Simulation summary

We ran r2SCAN+rVV10 on the etch reaction NiF2(s) + HBr(g) → NiFBr(g) + HF(g) of bulk NiF2 crystal (P42/mnm) and found that its overall reaction energy per atom removed is 2.83 eV.
When the etch reaction ScF3(s) + 3 CF3COOH(g) → Sc(CF3COO)3(g) + 3 HF(g) of bulk ScF3 crystal (Pm-3m) is calculated with r2SCAN+rVV10, the overall reaction energy per atom removed is 3.37 eV.
When the etch reaction GaF3(s) + 2 CF3COOH(g) → GaF(CF3COO)2(g) + 2 HF(g) of bulk GaF3 crystal (R-3c) is calculated with ωB97M-V//r2SCAN+rVV10 (remark: only r2SCAN+rVV10 has a lab check's verdict), the overall reaction energy per atom removed is 2.38 eV.
When the reaction Hf* + 4 F* + 2 Sn(acac)2(g) → Hf vacancy + HfF2(acac)2(g) + 2 SnF(acac)(g) at a top Hf atom (originally bonded to 6 F; already out on the surface, 6.3 Å from its lattice site) on fluorinated m-HfO2(-111), F areal density 18.3 × 10¹⁴ cm⁻² (rebuilt surface geometry, in-plane cell area 1.31 nm²) is calculated with RPBE//r2SCAN+rVV10 (remark: r2SCAN+rVV10 missed its lab check on which materials etch; the surface has many rebuilt forms, and lower ones may exist; the surface is metastable, as it has a lower form), the overall reaction energy per atom removed is -0.05 eV.
We ran RPBE//r2SCAN+rVV10 on the etch reaction AlF3(s) + 3 Htfac(g) → Al(tfac)3(g) + 3 HF(g) (tfac = trifluoroacetylacetonate) of bulk AlF3 (R-3c) (remark: only r2SCAN+rVV10 has a lab check's verdict) and found that its overall reaction energy per atom removed is 1.56 eV.
We ran RPBE//r2SCAN+rVV10 on the etch reaction 1/2 Cu2O(s) + HCl(g) + 2 NH3(g) → CuCl(NH3)2(g) + 0.5 H2O(g) of bulk Cu2O (Pn-3m) (remark: only r2SCAN+rVV10 has a lab check's verdict) and found that its overall reaction energy per atom removed is -0.69 eV.
We ran RPBE//r2SCAN+rVV10 on the etch reaction 1/2 La2O3(s) + 3 Hacnac(g) → La(acnac)3(g) + 1.5 H2O(g) (acnac = 4-iminopent-2-en-2-olate) of bulk La2O3 crystal (P-3m1) (remark: only r2SCAN+rVV10 has a lab check's verdict) and found that its overall reaction energy per atom removed is 0.28 eV.
When the reaction Zr* + 4 F* + 3 Si(CH3)3(OCH3)(g) → Zr vacancy + ZrF(OCH3)3(g) + 3 SiF(CH3)3(g) at a top Zr atom (originally bonded to 6 F) on (-111) surface of β-ZrF4 (periodic surface cell, 1.80 nm² in area) is calculated with ωB97M-V//r2SCAN+rVV10 (remark: r2SCAN+rVV10 missed its lab check on which materials etch), the overall reaction energy per atom removed is 2.48 eV.